Computed values

amorphous Si$_{3}$N$_{4}$, surface groups: 4.3 NH$_{2}$/nm² + 4.3 NH/nm², Hf(NO3)4 adsorbed on a full inhibitor layer of acetic acid (bound by AcOH + NH2* → C2H3O2* + NH3; 4.3 per nm²), less one molecule per cell,, 1.16 nm² supercell, gas pressure 10 Pa by transition-state theory on r2SCAN+rVV10 (remark: not checked against measurements; one patch of a glass that a learned potential made; the slab has a lower form; with estimated vibrations) → log10 θ$_{mol}$,eq (fractional, non-reactive) at 250 °C -2.4
amorphous HfO$_{2}$ film surface with an areal OH density of 6.7/nm², MoO2Cl2 adsorbed on a full inhibitor layer of butylphosphonic acid (bound by BuPO3H2 + OH* → PC4H10O3* + H2O; 3.3 per nm²), 1.19 nm² supercell, gas pressure 10 Pa by transition-state theory on optB88-vdW//r2SCAN+rVV10 (remark: not checked against measurements; one patch of a glass that a learned potential made; the reference layer relaxed to a lower form; with estimated vibrations) → log10 θ$_{mol}$,eq (fractional, non-reactive) at 400 °C -8.5
bare W(110), WCl5 adsorbed, 1.13 nm² cell, gas at 10 Pa by transition-state theory on rev-vdW-DF2//r2SCAN+rVV10 (remark: this method missed its lab check on desorption; a lower, reacted state exists) → log10 θ$_{mol}$,eq (fractional, non-reactive) at 250 °C 0.0
bare Ru(0001) slab, methoxo(methyl)bis(methylcyclopentadienyl)hafnium adsorbed on a full inhibitor layer of trimethoxy(propyl)silane (bound by Si(nPr)(OMe)3 → SiC6H15O3* + ½ H2; 1.9 per nm²), 1.57 nm² supercell, gas pressure 10 Pa by transition-state theory on optB88-vdW//r2SCAN+rVV10 (remark: not checked against measurements; with estimated vibrations) → log10 θ$_{mol}$,eq (fractional, non-reactive) at 250 °C -6.1
amorphous SiO2 with 4.1 OH per nm², butanal adsorbed, 1.45 nm² cell, gas at 10 Pa by transition-state theory on r2SCAN+rVV10 (remark: not checked against measurements; one patch of a glass that a learned potential made; the slab has a lower form) → log10 θ$_{mol}$,eq (fractional, non-reactive) at 250 °C -3.2
amorphous Al2O3 with 7.2 OH per nm², Mo(CO)6 adsorbed on a full inhibitor layer of isopropanol (bound by iPrOH + OH* → C3H7O* + H2O; 3.6 per nm²), less one molecule per cell,, 1.11 nm² cell, gas at 10 Pa by transition-state theory on r2SCAN+rVV10 (remark: not checked against measurements; one patch of a glass that a learned potential made; the slab has a lower form; with estimated vibrations) → log10 θ$_{mol}$,eq (fractional, non-reactive) at 250 °C -6.7
clean TiN(100), tricarbonyl(trimethylenemethane)ruthenium adsorbed on a full inhibitor layer of trimethoxy(propyl)silane (bound by Si(nPr)(OMe)3 → SiC5H13O2* + CH3O*; 1.7 per nm²), 1.78 nm² supercell, gas pressure 10 Pa by transition-state theory on rev-vdW-DF2//r2SCAN+rVV10 (remark: not checked against measurements; its electronic state is in doubt; with estimated vibrations) → log10 θ$_{mol}$,eq (fractional, non-reactive) at 250 °C -10.3